First-principles data

According to LAK, MoZrK2S6 in No. 123 (under 6 GPa) has a volume of 22.5 Å³/atom.
According to DFT (PBE), SnHfSrBaO6 in No. 216 has a volume of 14.4 Å³/atom.
At the DFT (PBE) level, LaKTe2 in No. 166 shows a theoretical smallest direct gap of 2.177 eV.
According to revPBE+D3(BJ), a sheet of BiSb5Se3Te6 (+1.5% uniaxial strain along a shortest lattice vector) has an electron affinity of 4.32 eV.